Task: estimate the r2SCAN+rVV10 result for HoRh (110) on SiO₂ (100) [P4₁2₁2].
Answer: shortest distance across 2.26 Å

Q: What does r2SCAN+rVV10 give for P4mm BaTiO3(110), distorted by relaxation, on monolayer MoSe2 (remark: carriers leaked into the film; an idealized interface; this method failed its lab check)?
A: The inverse interface capacitance with frozen ions is 9.2 m²/F and the added equivalent oxide thickness with frozen ions is 3.2 Å.

Q: What does DFT (r2SCAN) give for La substituting for Ti at the interface between Ti₃SiC₂(0001) and 4H-SiC(0001) (at a coverage of 3.05 × 10¹⁴ atoms cm⁻²) (remark: a lone dopant may differ; an idealized interface; this method failed its lab check on Si and Ge)?
A: The segregation energy (from the interior of Ti3SiC2) is 0.53 eV and the shift of the electron barrier (doped less clean) is 0.52 eV.

Task: estimate the r2SCAN+rVV10 with HSE06 band edges result for the Cu₃Al (100)/ZnSe (110) interface (remark: this method failed a lab check: a barrier's change between two metals on one substrate).
Answer: electron barrier 0.78 eV and hole barrier 1.57 eV

Task: estimate the DFT (r2SCAN) result for the ZnO (0001̄)–MgY interface.
Answer: interface energy -9.99 J/m²

Q: What does r2SCAN+rVV10 with HSE06 band edges give for the MnPt (101)/Ca₅P₃O₁₂F (0001) interface (remark: this method failed a lab check: a barrier's change between two metals on one substrate)?
A: The electron barrier is 3.75 eV and the hole barrier is 3.79 eV.

Q: What does r2SCAN+rVV10 give for I4/mmm TiGa3(112) on Pnma NaMgF3(010) (remark: this method failed a lab check: work of separation)?
A: The work of separation is 0.83 J/m².

Q: What does r2SCAN+rVV10 give for VH₂ (110) on V₃S (101)?
A: The work of separation is 3.40 J/m², the shortest distance across is 1.75 Å and the contact potential is -0.20 eV.

Q: What does r2SCAN+rVV10 give for Zr₂Ni (110) on ThO₂ (111)?
A: The shortest distance across is 2.16 Å and the interface dipole is 1.10 eV.

Q: What does r2SCAN+rVV10 with HSE06 band edges give for the TiN (100)/rhombohedral InSe (0001) interface (remark: this method failed a lab check: a barrier's change between two metals on one substrate)?
A: The electron barrier is -0.48 eV and the hole barrier is 1.60 eV.

Task: estimate the r2SCAN+rVV10 with HSE06 band edges result for P63/mmc Mo2GaC(0001) on F-43m BAs(110) (remark: this method failed a lab check: a barrier's change between two metals on one substrate).
Answer: electron barrier 1.31 eV and hole barrier 0.45 eV

Task: estimate the r2SCAN with HSE06 band edges result for the InGaAs₂ (001)–VB interface (remark: this method failed its lab check).
Answer: electron barrier 0.01 eV and hole barrier 0.51 eV